First-principles data

* La$_2$MgPt$_4$Zn$_3$ (space group P$\bar{4}$m2): DFT-r2SCAN mean Bader charge (La) 1.66 e, mean Bader charge (Mg) 1.55 e, mean Bader charge (Pt) -1.38 e, mean Bader charge (Zn) 0.21 e
* HfZrN$_2$ (space group P6$_3$/mmc): DFT-r2SCAN mean Bader charge (Hf) 2.22 e, mean Bader charge (Zr) 1.63 e, mean Bader charge (N) -1.92 e
* C$_{30}$H$_{15}$IN$_9$ (space group P1): r²SCAN+rVV10 mean Bader charge (C) 0.31 e, mean Bader charge (H) 0.11 e, mean Bader charge (N) -1.27 e, mean Bader charge (I) 0.25 e
* ScCoCu (space group Imma): DFT-r2SCAN mean Bader charge (Sc) 1.49 e, mean Bader charge (Co) -0.76 e, mean Bader charge (Cu) -0.73 e